First-principles data

## Ba3Al2Sn3 (Cmcm)
DFT-r2SCAN results
Ba 5p orbital occupancy per atom: 6.0
barycentre of the filled part of the Ba 5p band referenced to the Fermi energy: -14.22 eV
Al 3p orbital occupancy per atom: 2.3
barycentre of the filled part of the Al 3p band referenced to the Fermi energy: -3.25 eV
Sn 5s orbital occupancy per atom: 1.5
barycentre of the filled part of the Sn 5s band referenced to the Fermi energy: -7.23 eV

## monoclinic Cs2Au2Cd3 (#12)
DFT-r2SCAN results
Cs 5p orbital occupancy per atom: 6.0
barycentre of the filled part of the Cs 5p band referenced to the Fermi energy: -10.45 eV
Au 5d orbital occupancy per atom: 9.9
barycentre of the filled part of the Au 5d band referenced to the Fermi energy: -4.39 eV
Cd 4d orbital occupancy per atom: 10
barycentre of the filled part of the Cd 4d band referenced to the Fermi energy: -9.22 eV

## tetragonal Cs3BeBr5 (#140)
r2SCAN+rVV10 results
Cs 5p orbital occupancy per atom: 6.0
centre of gravity of the occupied Cs 5p states with respect to the top of the valence band: -6.56 eV
Br 4p orbital occupancy per atom: 5.6
centre of gravity of the occupied Br 4p states with respect to the top of the valence band: -1.09 eV

## tetragonal CaZrNi2 (#123)
DFT-r2SCAN results
Zr 4d orbital occupancy per atom: 3.3
barycentre of the filled part of the Zr 4d band referenced to the Fermi energy: -2.49 eV
Ni 3d orbital occupancy per atom: 8.9
barycentre of the filled part of the Ni 3d band referenced to the Fermi energy: -1.86 eV

## orthorhombic YFe6In6 (#71)
DFT-r2SCAN results
Y 4d orbital occupancy per atom: 2.4
barycentre of the filled part of the Y 4d band referenced to the Fermi energy: -2.20 eV
Fe 3d orbital occupancy per atom: 6.7
barycentre of the filled part of the Fe 3d band referenced to the Fermi energy: -2.52 eV
In 5s orbital occupancy per atom: 1.2
barycentre of the filled part of the In 5s band referenced to the Fermi energy: -5.83 eV

## tetragonal WNiRhIr (#119)
DFT-r2SCAN results
Ir 5d orbital occupancy per atom: 7.9
barycentre of the filled part of the Ir 5d band referenced to the Fermi energy: -3.60 eV

## ScTiIn2 (P4/mmm)
DFT-r2SCAN results
In 5p orbital occupancy per atom: 2.5
barycentre of the filled part of the In 5p band referenced to the Fermi energy: -2.85 eV

## monoclinic AgPbCl3 (#8)
r2SCAN+rVV10 results
Ag 4d orbital occupancy per atom: 9.9
centre of gravity of the occupied Ag 4d states with respect to the top of the valence band: -1.82 eV
Pb 6s orbital occupancy per atom: 2.0
centre of gravity of the occupied Pb 6s states with respect to the top of the valence band: -6.62 eV
Pb 6p orbital occupancy per atom: 1.3
Cl 3p orbital occupancy per atom: 5.5

## monoclinic Sr4AgIn (#11)
DFT-r2SCAN results
Ag 4d orbital occupancy per atom: 9.9
barycentre of the filled part of the Ag 4d band referenced to the Fermi energy: -4.97 eV
In 5s orbital occupancy per atom: 1.7
barycentre of the filled part of the In 5s band referenced to the Fermi energy: -4.96 eV
In 5p orbital occupancy per atom: 3.6
barycentre of the filled part of the In 5p band referenced to the Fermi energy: -0.85 eV

## La5MgIn4 (P4/mmm)
DFT-r2SCAN results
In 5p orbital occupancy per atom: 2.0
barycentre of the filled part of the In 5p band referenced to the Fermi energy: -1.41 eV

## hexagonal La2Ru12As7 (#174)
DFT-r2SCAN results
La 5d orbital occupancy per atom: 2.3
barycentre of the filled part of the La 5d band referenced to the Fermi energy: -2.79 eV
La 4f orbital occupancy per atom: 0.2
barycentre of the filled part of the La 4f band referenced to the Fermi energy: -1.67 eV
Ru 4d orbital occupancy per atom: 7.3
barycentre of the filled part of the Ru 4d band referenced to the Fermi energy: -2.39 eV

## Fr3SiSe3 (C2/m)
r2SCAN+rVV10 results
Si 3p orbital occupancy per atom: 2.4
Se 4p orbital occupancy per atom: 5.0
centre of gravity of the occupied Se 4p states with respect to the top of the valence band: -1.39 eV

## Ta4WMn5 (P4/mmm)
DFT-r2SCAN results
Ta 5d orbital occupancy per atom: 4.0
barycentre of the filled part of the Ta 5d band referenced to the Fermi energy: -3.11 eV
W 5d orbital occupancy per atom: 4.9
barycentre of the filled part of the W 5d band referenced to the Fermi energy: -3.64 eV
Mn 3d orbital occupancy per atom: 6.0
barycentre of the filled part of the Mn 3d band referenced to the Fermi energy: -2.28 eV

## monoclinic KSbF5 (#8)
DFT-r2SCAN results
F 2p orbital occupancy per atom: 5.6
centre of gravity of the occupied F 2p states with respect to the top of the valence band: -3.51 eV

## triclinic Cs2BaPu3O12 (#2)
r2SCAN+U results
Cs 5p orbital occupancy per atom: 5.9
centre of gravity of the occupied Cs 5p states with respect to the top of the valence band: -6.59 eV
Ba 5p orbital occupancy per atom: 5.9
centre of gravity of the occupied Ba 5p states with respect to the top of the valence band: -10.69 eV
Pu 6d orbital occupancy per atom: 1.6
centre of gravity of the occupied Pu 6d states with respect to the top of the valence band: -3.49 eV

## WMnRuGa (F-43m)
DFT-r2SCAN results
Ga 4s orbital occupancy per atom: 1.1
barycentre of the filled part of the Ga 4s band referenced to the Fermi energy: -8.10 eV
Ga 4p orbital occupancy per atom: 2.4
barycentre of the filled part of the Ga 4p band referenced to the Fermi energy: -4.23 eV